With MACE-MPA-0 (machine-learned potential), we obtain for Mo₂InGaO₈ (space group C2, #5) an elastic Debye temperature of 438.5 K.
With PBEsol+D3(BJ), we obtain for I substituting for Te (site 1 of 4) in Cd3STe2 (space group P1) (1 in 8) (remark: doubtful: it includes the strain energy of another functional's geometry) a substitution energy of -0.24 eV.
With EV93, we obtain for a (110) thin film of CaPtZn₃ (about 10 Å thick ({112} on the underlying tetragonal axes)) a work function of 3.44 eV.
With r²SCAN+SOC, we obtain for a neutral thorium-on-magnesium antisite (ThMg) in Mg₂Th (space group Fd-3m, #227) (24-atom cell, Mg-rich) (remark: doubtful: it includes the strain energy of another functional's geometry) a formation energy of 0.74 eV.
Calculations on neutral interstitial fluorine (Fᵢ) in Si₃C₂Ge (space group P-4m2, #115) (48-atom cell) with HSE06 yield a density of states within about 0.4 eV of the Fermi level of 0.130 states/eV per atom.
With LDA, we obtain for selenium on the fluorine site (SeF) in Cs₃SO₄F (space group P-43m, #215) (1 in 4) (remark: doubtful: it includes the strain energy of another functional's geometry) a substitution energy of 6.35 eV.
With PBEsol, we obtain for germanium on the phosphorus site (GeP) in Ga₄PAs₃ (space group P-4m2, #115) (1 in 4) a substitution energy of 1.29 eV.
Calculations on FeCoP₄ (space group P2/m, #10) with r2SCAN yield a density of states within about 0.4 eV of the Fermi level of 0.183 states/eV per atom, a spin polarisation near the Fermi level of 26.72 % and a largest spin moment on one atom of 0.592 μB.
With HSE06, we obtain for the (100) surface of BiInO3 (space group Pna21) (11.9 Å film) a mean distance to the nearest neighbour of 2.111 Å, a distance between the film's outermost nuclei of 11.15 Å and a shortest distance between two atoms of 2.021 Å.
Calculations on a sheet of BiSeBr (space group P3m1) (4 layers) with sX-LDA (remark: doubtful) yield an ionization energy of 5.88 eV.
With PBEsol+DMFT, we obtain for a (100) thin film of CaCo₂Si₂ (about 10 Å thick, with Zn for the outermost Co) a largest lasting moment of a d shell in the paramagnet of 0.179 μB, a largest instantaneous moment of a d shell of 1.353 μB and a mass enhancement of the quasiparticles of 1.216.
With r2SCAN, we obtain for La₂Cu₆P₃ (space group P31m, #157) a density of states within about 0.4 eV of the Fermi level of 0.403 states/eV per atom.
Calculations on the (100) surface of NpFe2Si2 (space group I4/mmm) (7.8 Å film) with SevenNet-0 (machine-learned potential) yield a surface energy of 1.89 J/m2.
Calculations on bismuth on the antimony site (Bi_Sb) in VSbO₅ (space group C2/c, #15) (1 in 4) with HSE06 yield a computed widest gap near the Fermi level of 2.846 eV and a computed gap between filled and empty levels of 2.846 eV.
With PBEsol, we obtain for NbNi₂ (space group I4/mmm, #139) an elastic constant C13 of 152.7 GPa, an elastic constant C33 of 400.2 GPa, an elastic constant C44 of 79.69 GPa and a Poisson's ratio (Hill average) of 0.362.
Calculations on In₂GaAs₂Sb (space group I-4m2, #119) with MACE-MPA-0 (machine-learned potential) yield a formation energy of -0.20 eV/atom.
Calculations on Zr substituting for Nb in Sc2NbSi2 (space group P4/mbm) (1 in 6) with r²SCAN+SOC yield a density of states within about 0.4 eV of the Fermi level of 0.770 states/eV per atom.
With r2SCAN, we obtain for a (1 0 0)-oriented surface of TiMo₃ (space group Cmmm, #65) (9.4 Å film) a work function of 3.71 eV.
Calculations on a (10-10)-oriented surface of HfNiGa (space group P-62m, #189) (17.6 Å film) with r2SCAN yield a work function of 4.05 eV.
Calculations on Mg₂NbN₃ (space group C2/c, #15) with SevenNet-0 (machine-learned potential) yield a bulk modulus of 136 GPa.
With r2SCAN, we obtain for hafnium on the molybdenum site (HfMo) in D019 MoCo₃ (1 in 6) (remark: doubtful) a substitution energy of -0.85 eV.
Calculations on AgGaP₂Se₅S (space group P1, #1) with MACE-MPA-0+D3(BJ) (machine-learned potential) yield a formation energy of -0.26 eV/atom.
With HSE12s+SOC, we obtain for a (1 0 0)-oriented surface of ZrIr₂In (space group I4/mmm, #139) (4.3 Å film) (remark: doubtful) a density of states within about 0.2 eV of the Fermi level of 0.522 states/eV per atom.
Calculations on Ta₂Nb₃ (space group Fmmm, #69) with r2SCAN yield a density of states within about 0.4 eV of the Fermi level of 1.355 states/eV per atom.
With MACE-MPA-0 (machine-learned potential), we obtain for Ti₃Ir₂CoGa₂Al (space group Amm2, #38) a formation energy of -0.74 eV/atom.
Calculations on TiPt₂Al₄ (space group R-3m, #166) with PET-OMat-S (machine-learned potential) yield a lowest optical phonon at the zone centre (negative if imaginary) of 80.10 cm⁻¹.
With HSE06, we obtain for the (100) surface of U3O8 (space group Cmmm) (10.4 Å film) (remark: doubtful) an electron affinity of 5.38 eV.
With LDA, we obtain for a (1 0 1)-oriented surface of Hf₂TiGe₂ (space group P4/mbm, #127) (9.8 Å film) (remark: doubtful: it includes the strain energy of another functional's geometry) a surface energy of 2.49 J/m2.
Calculations on molybdenum on the zirconium site (MoZr) in Zr₃Ti₃Sn₂Si (space group P-62m, #189) (1 in 9) with PBEsol yield a density of states within about 0.4 eV of the Fermi level of 0.588 states/eV per atom.
Calculations on magnesium on the cadmium site (MgCd) (site 1 of 2) in CdHgSSe (space group Pm, #6) (1 in 8) with r2SCAN yield a computed widest gap near the Fermi level of 0.387 eV and a computed gap between filled and empty levels of 0.387 eV.
With r2SCAN, we obtain for NaBi₂ (space group Fd-3m, #227) a lattice constant a of 9.333 Å.
With HSE12s+SOC, we obtain for a (11-20)-oriented surface of RbNaHg₂Br₆ (space group R-3, #148) (7.1 Å film) (remark: doubtful: the cells may differ in a second way, such as a distortion that only some of them made, so their differences needn't come from the stated change) an electron affinity of 3.67 eV.